At the r2SCAN level, BeCdSe2 (space group Cm) shows a static relative permittivity of 9.5.
According to r²SCAN+D3(BJ), KNaYScTe4 (space group P2/m) (remark: doubtful) has a static relative permittivity of 15.9.
According to r2SCAN, Ca2Sn3O8 (space group C2/m) (uniaxial strain ε = -1% along [010]) has a static relative permittivity of 8.9.
According to PBEsol, NaRhSe2 (space group R-3m) (on the lattice of NaRhS2) (remark: doubtful) has a static relative permittivity of 16.6.
At the PBEsol level, Ba4Se3SI4 (space group C2) (remark: doubtful) shows a static relative permittivity of 9.2.
At the r2SCAN level, Sc4La3BiO12 (space group P1) (+2% biaxial strain in (001), no Poisson relaxation) shows a static relative permittivity of 43.1.
At the r2SCAN level, ScGaO3 (space group Pcca) shows a static relative permittivity of 19.5.
At the SG4 level, CdS (space group R3m) (remark: doubtful) shows a static relative permittivity of 9.6. As measured, CdS (P63mc) has a static permittivity of 9.53 (compressional-mode transducer orientation).
According to r2SCAN, La2YLuO6 (space group P21/c) has a static relative permittivity of 34.9.
At the r²SCAN+D3(BJ) level, SrAs2Sc2O7 (space group R32) shows a static relative permittivity of 7.1.
According to PBEsol, BaSr3Mg2Sb2As2 (space group Cm) (remark: doubtful) has a static relative permittivity of 16.4.
According to r2SCAN, Lu2C3N6 (space group R32) (+0.75% (10-10) biaxial strain) has a static relative permittivity of 8.6.
According to r²SCAN+D3(BJ), KRbNa2Cd2Te4 (space group C222) has a static relative permittivity of 12.6.
At the r2SCAN level, SnSe2 (space group I-42d) (on the lattice of GeSe2) shows a static relative permittivity of 11.3. In experiments on unstrained SnSe2 (P-3m1), the static permittivity is 23.2 (in the basal plane, infrared reflectivity).
At the PBEsol level, Cs2SICl3Br2 (space group Fmm2) shows a static relative permittivity of 10.7.
At the r2SCAN level, LaPbO2Br (space group I4mm) shows a static relative permittivity of 17.1.